r2SCAN run on zirconium niobium nitride (ZrNb₂N) (P4/nmm, No. 129), (210) facet finished: workfunction = 3.5 eV